Simulation summary

| Crystal | System | Functional | Remark | Change in work function on coating [eV] |
|---|---|---|---|---|
| (111) face of bare aluminum | ordered monolayer of the alkyne C6H10 (R-C≡CH → RCC* + ½ H2, R = butyl), grafting density 4.84 molecules/nm², 1 per simulation cell | r²SCAN+rVV10 on rev-vdW-DF2 geometries | this kind of calculation missed its lab check; such changes were mostly too negative; a thicker slab binds a little more weakly | -1.52 |
| (110) face of bare tantalum | ordered monolayer of the phosphonic acid C7H9O3P (R-PO(OH)2 → RPO3H* + ½ H2, R = benzyl), grafting density 4.35 molecules/nm², 2 per simulation cell | r²SCAN+rVV10 on rev-vdW-DF2 geometries | this kind of calculation missed its lab check; such changes were mostly too negative | -2.57 |
| bare WC(0001), ending in W | ordered monolayer of the amine C4H11N (R-NH2 → RNH2*, R = butyl), grafting density 4.55 molecules/nm², 1 per simulation cell | optB88-vdW on rev-vdW-DF2 geometries | this kind of calculation missed its lab check; such changes were mostly too negative; noisy by about 0.05 eV | -2.78 |
| uncoated NiAl(110) substrate | ordered monolayer of the alkyne C8H6 (R-C≡CH → RCC* + ½ H2, R = phenyl), grafting density 3.46 molecules/nm², 2 per simulation cell | BEEF-vdW on rev-vdW-DF2 geometries | this kind of calculation missed its lab check; such changes were mostly too negative | -1.44 |